| Formula | Symmetry | Case | Method | Remark | Result |
|---|---|---|---|---|---|
| amorphous oxide of Ga and Zn in the atomic ratio 1:1 | - | O atom (bonded to 2 Ga and 1 Zn; 3.04 Å from the defect) at an O vacancy (charge +2; the missing O was bonded to 2 Ga and 1 Zn; nearest metals Ga at 2.0 Å, Ga at 2.4 Å, Zn at 2.7 Å, Ga at 3.5 Å and Ga at 3.7 Å) | LAK on r2SCAN geometries | such values missed their lab check; a learned potential made the glass; the sign means little, as η is near 1 | electric quadrupole coupling constant C_Q of the O-17 nucleus 4.78 MHz |
| adsorbed PH$_{3}$ on θ-CuAl$_{2}$(101) with mixed Al/Cu termination | - | - | detailed balance with unit sticking on r2SCAN+rVV10//rev-vdW-DF2 | the same calculation in rev-vdW-DF2 missed its lab check on binding energies | log10 of the rate constant for desorption in s⁻¹ at 200 °C 8.0; log10 of the rate constant for desorption in s⁻¹ at 300 °C 9.3; log10 of the rate constant for desorption in s⁻¹ at 400 °C 10.1 |
| orthorhombic antipolar HfO$_{2}$ (space group No. 61, Pbca) containing barium on 3.12% and molybdenum on 3.12% of its cation sites | - | stress-free, Hf$_{30}$BaMoO$_{64}$ SQS supercell, one configuration | r2SCAN+rVV10 | - | volume/cation 33.26 Å^3 |
| isolated Ta adatom on Ir(111) under 1.5% biaxial compressive strain | - | - | RPBE | the same calculation in r2SCAN+rVV10 missed its lab check on metal adatoms | energy change on adsorbing an isolated atom on the surface (negative if bound) -7.261 eV |
| aqueous equilibrium [Ag(C2H4NO2)(H2O)2] + C2H4NO2⁻ ⇌ [Ag(C2H4NO2)2]⁻ + 2 H2O | - | ligand, in any protonation state: glycinate | PBE0-D3(BJ)/SMD//B3LYP-D4 with 12 explicit outer waters | the same calculation in ωB97M-V/SMD missed its lab check; the method's mean absolute error on like measurements is 3.3 log units | log10 of the association constant at 25 °C 6.4 |
| two-layer HfSSe on HfS$_{2}$ heterostructure in the AbC AcB stacking, with Se-Hf-S sequence from the bottom in the top layer | - | sites labeled bottom to top, uppercase for anions and lowercase for cations, strained to the same lattice parameter | LDA | not checked against measurements | van der Waals gap (distance between facing atomic planes) 2.934 angstrom; electrostatic potential step Δφ across the slab (vacuum above minus below) 116.3 mV; frequency of the shearing vibration between rigid layers 13.5 1/cm; LB mode frequency (rigid-layer approximation) 32.3 1/cm |
| cubic scandium oxide | - | platinum interstitial migration, path: the lowest for long-range travel, charge +2 | PBEsol | not checked against measurements | diffusion energy barrier 1.27 eV |
| acid hydrolysis of the Ga–As bond in the GaAs cluster model Ga(OH)$_{2}$(H$_{2}$O)-AsH$_{2}$ by aqueous H$_{3}$O⁺ | - | hydrolysis route, +1 explicit H2O, 1 M etchant | ωB97M-V/C-PCM//B3LYP-D4 | this method missed its lab check; includes the metal's uptake of water; the metal may hold too few waters; with so few waters the separated reactants lie too high, so the etchant seems too reactive | ΔG(separated reactants → product complex) at 25 °C -5.1 kJ/mol |
| wurtzite GaN | P63mc | Fe on Ga's site next to Li on Ga's site, charge +1, spin 3, about Cs symmetry, nucleus: Li with 4 N at 1.97 to 2.20 Å, part of the defect, 3.09 Å from the atom with the most spin | PBEsol on HSE06 geometries | may be spin-contaminated; not a gapped ground state in this method | ⁷Li isotropic hyperfine coupling constant -0.68 MHz; anisotropic ⁷Li hyperfine constant b (A∥ = a + 2b) -0.30 MHz; C$_{Q}$(⁷Li) 0.15 MHz; ∫(ρ↑ − ρ↓) dV over the atom's Voronoi cell 0.049 electrons |
| rutile germanium dioxide | P4$_{2}$/mnm | Ru$_{Ge}$, spin magnetic moments of 3 and 2 μB in charge states +1 and 0, respectively | r2SCAN | such energies were too low in their lab check | vertical PL energy, conduction band electron captured by the defect at q = +1 1.52 eV; E$_{opt}$ (vertical), hole photoionization to the valence band from charge +1 0.98 eV |
| polar orthorhombic (Pca21) HfO2 with Sc on 6.25% of the cation sites and Mo on 3.12% of the cation sites | - | stress-free, one quasi-random Hf29Sc2MoO64 cell, uniform polarization reversal through the tetragonal structure | PBEsol | the same calculation in r2SCAN+rVV10 missed its lab check; real films switch at far lower fields | intrinsic coercive field for forward switching, from the steepest slope of the energy path 15.4 MV/cm; E$_{c}$,int from the path's maximum slope, backward direction 14.8 MV/cm |
| wurtzite aluminum nitride | P6$_{3}$mc | V$_{Al}$–H$_{i}$ pair, charge -1, C1 but nearly Cs symmetry, atom: the defect's H, with 1 N as neighbours | r2SCAN | - | ω$_{E}$ (stiffest axis, all other atoms clamped) 3167 1/cm; second-highest vibrational wavenumber from the single-atom partial Hessian (all other atoms frozen) 984 1/cm; lowest principal Einstein frequency of the atom with the rest of the lattice held fixed 900 1/cm |
| the gas-phase dissociation SnCl2(NHMe2) → SnCl2 + HNMe2 | - | - | CCSD(T)//ωB97X-D3(BJ) | not checked against measurements | bond dissociation energy D_0 1.20 eV |
| overlayer of Al$_{2}$O$_{3}$ on (001)-oriented GaSb terminated by gallium atoms | - | Ga atom (bonded to 2 O at 1.95 Å and 1 Sb at 2.61 Å; 0.4 Å into the GaSb from the interface) in a stack | HSE06 ΔSCF | atoms' shifts narrowly missed their lab check; one small model of the interface | gallium 2p binding energy minus its average over the interior of the GaSb 0.88 eV |
| amorphous multicomponent oxide with In, Ga and Zn cations in a mole ratio of 3:2:1 | - | In atom (bonded to 5 O; 3.73 Å from the defect) at an O vacancy holding one H (charge +1; as H on metal; the missing O was bonded to 2 In, 1 Ga and 1 Zn; nearest metals Ga at 1.9 Å, Zn at 2.1 Å, In at 2.3 Å, In at 2.7 Å and In at 3.2 Å) | r2SCAN | such values missed their lab check, which had only other elements; a learned potential made the glass | ¹¹⁵In quadrupolar coupling constant C_Q 258 MHz; electric-field-gradient (EFG) asymmetry η 0.77 |
| Ta(NH)I$_{3}$* + H* → Ta(NH)I$_{2}$* + HI* on the N-terminated ε-TaN(10-11) surface | - | - | r2SCAN+rVV10//rev-vdW-DF2 | the same calculation in rev-vdW-DF2 missed its lab check; a pose with a barely broken bond is lower; the barrier may be far too high, as the path may not begin at the reactant's lowest pose | E$_{a}$ relative to separately adsorbed reactants 2.56 eV |
| the transition state in the aqueous cleavage of the Si-O bond of Si(CH3)2(OH)-OH (a cluster model of a low-k organosilicate) by water (helped by H3PO4) | - | 3 further explicit waters, etchant at 1 mol/L, direct path with no adduct; at this point: Si-O forms, Si-O breaks and H transfer | ωB97M-V/SMD//B3LYP-D4 | - | Wiberg bond order (WBO) of the silicon–oxygen bond to the leaving group 0.43; intrinsic atomic orbital partial charge on the central silicon atom 1.67 e; IAO charge on the leaving O -0.71 e; Si-O Wiberg bond order (forming bond) 0.18 |
| m-hafnium oxide | - | Sr$_{Hf}$–Ta$_{Hf}$ pair, charge 0, spin 1/2, about C1 symmetry, nucleus: O with 2 Hf at 2.03 to 2.09 Å, 1 O at 2.08 Å and 1 Sr at 2.37 Å, with the most spin | PBEsol on HSE06 geometries | - | a$_{iso}$(¹⁷O) -36.4 MHz; ¹⁷O dipolar hyperfine coupling T (A∥ = a$_{iso}$ + 2T) -75.1 MHz; ¹⁷O C$_{Q}$ -7.05 MHz; ∫(ρ↑ − ρ↓) dV over the atom's Voronoi cell 0.474 electrons |
| zinc-blende SiGe | F-43m | Pt on Si's site, an ordered alloy, charge +1, spin 1/2, about C3v symmetry, nucleus: Si with 4 Ge at 2.40 Å, 7.8 Å from the atom with the most spin, mean of 3 alike | DD-PBE0 on HSE06 geometries | sensitive to the k-mesh | ∫(ρ↑ − ρ↓) dV over the atom's Voronoi cell 0.012 electrons |
| short-circuited TaC(111)/Al$_{0.75}$Y$_{0.25}$N(0001)/TaC(111) capacitor with a wurtzite film and Ta-terminated electrodes | - | 8 cation planes in the film, cation-ordered with zigzag chains of the minority species, lattice mismatch taken up by straining the rock-salt TaC, sharp-interface monodomain model | LDA on r2SCAN+rVV10 geometries | the same calculation in r2SCAN+rVV10 missed its lab check; the electrode is strained by up to 6.2%; includes any change in the interface's bonding | n-type SBH difference between polarization states (away from minus toward the electrode) -0.25 eV |
| Ge-doped GaSb (F-43m, 2.7×10²⁰ cm⁻³, 1.56% of Ga sites substituted) | - | charge-neutral periodic doping, cell fixed to the undoped r2SCAN+rVV10 lattice, dopant site symmetry -43m | r2SCAN | not checked against measurements | mean nearest-neighbour distance of germanium 2.683 angstrom; off-site displacement of the germanium atom 0.00 angstrom; average distance from the original host atom to its nearest neighbors before substitution 2.643 angstrom |
| bare Cu(110) | - | band of the Mo-O stretch of O bonded to two Cu and Mo (one mode per cell) at the reacting site after the step MoO2Cl2 → MoO2Cl* + Cl*, 1.1 nm² cell | PBEsol | not checked against measurements; the product may have lower forms | IR intensity per cell with the field normal to the surface 1.5 km/mol |
| HfZrO4 | Pc | W on Hf's site next to interstitial H, net spin 2 μB at charge -1 and 1 μB at charge -2, in a metastable form at charge -1 | r2SCAN | the host also self-traps holes; such energies were too low in their lab check | vertical optical emission energy, defect to valence band, charge -2 before capture 2.60 eV |
| periclase (magnesium oxide) | - | Al$_{Mg}$–Ti$_{Mg}$ pair, charge 0, spin 3/2, about C2v symmetry, nucleus: Ti with 6 O at 2.23 to 2.24 Å, part of the defect and with the most spin | HSE06 | transition-metal guests' couplings missed their lab check; much of the isotropic part may be the PAW potential's error; the orbital term is left out, and may be large | ⁴⁷Ti principal hyperfine coupling constant (smallest in magnitude) 24.0 MHz; intermediate-magnitude principal value of the ⁴⁷Ti hyperfine tensor 26.6 MHz; principal titanium-47 hyperfine parameter of greatest magnitude 27.2 MHz; core-polarization (CP) term of the ⁴⁷Ti contact hyperfine interaction 39.3 MHz |